{"compound": "MgAg2ZrSe4", "space_group": "I-42m", "method": "LAK", "directionally averaged hole effective mass (harmonic mean) [m₀]": 1.692}
{"compound": "RaAl2Br6", "space_group": "R3", "method": "HSE06+D3(BJ)", "remark": "doubtful", "directionally averaged hole effective mass (harmonic mean) [m₀]": 1.982}
{"compound": "CsIn2ClBr2", "space_group": "I4/mmm", "method": "DFT-r2SCAN", "directionally averaged hole effective mass (harmonic mean) [m₀]": 0.544}
{"compound": "Na2LaBiTeS3", "space_group": "Pm", "method": "optB88-vdW", "remark": "doubtful", "directionally averaged hole effective mass (harmonic mean) [m₀]": 0.774}